1. Ga3PAsSb in P3m1, on the lattice of In3PAsSb: DFT-LDA (remark: doubtful) Hill-averaged shear modulus GH 24.98 GPa, E_Hill 53.32 GPa, elastic stiffness c11 53.12 GPa, elastic stiffness c12 10.23 GPa, elastic stiffness c13 -1.46 GPa, elastic stiffness c33 64.04 GPa
2. tetragonal CrWO₆ in P4/mmm: MACE-MPA-0 (machine-learned potential) Hill-averaged shear modulus GH 86.87 GPa, E_Hill 215.0 GPa, elastic stiffness c11 420.3 GPa, elastic stiffness c12 28.54 GPa, elastic stiffness c13 6.42 GPa, elastic stiffness c33 318.6 GPa
3. cubic TiAlSrLaO₆ in F-43m: SevenNet-0 (machine-learned potential) Hill-averaged shear modulus GH 98.63 GPa, E_Hill 249.7 GPa, elastic stiffness c11 291.5 GPa, elastic stiffness c12 121.0 GPa, elastic stiffness c44 108.7 GPa, Hill-averaged Poisson ratio 0.266
4. tetragonal Hg₄CdTe₅ in I-4m2: Stillinger-Weber (force field) Hill-averaged shear modulus GH 15.44 GPa, E_Hill 41.31 GPa, elastic stiffness c11 65.03 GPa, elastic stiffness c12 27.51 GPa, elastic stiffness c13 34.60 GPa, elastic stiffness c33 57.85 GPa; vs experiment: Hg0.8Cd0.2Te (alloy, F-43m): Young's modulus = 48.1 GPa (single crystal, (111) face, Bridgman-grown)